Calculated properties

## Ga2S2Se (R-3m, #166)
r2SCAN+D3(BJ) results
density ρ: 4.777 g cm⁻³
mean nearest-neighbour distance: 2.426 Å
a-axis length: 3.579 Å
c lattice constant: 26.56 Å
mean distance between the gallium site and the 3 closest atoms: 2.347 Å

## TaCsH6 (R-3, #148)
DFT-PBEsol results
density ρ: 2.466 g cm⁻³
mean nearest-neighbour distance: 1.990 Å
d_avg (H site to first-shell neighbours): 1.860 Å

## C6H10Br2HgN2S4 (P-1, #2), at a pressure of 6 GPa
PBEsol+D3(BJ) results
calculated direct band gap: 2.628 eV

## MnScNa2O4 (P2/m, #10)
DFT-r2SCAN results
density of states within about 0.2 eV of the Fermi energy: 0.049 states/eV per atom
spin polarization near the Fermi level: 100 %
maximum spin magnetic moment on a single atom: 3.724 μB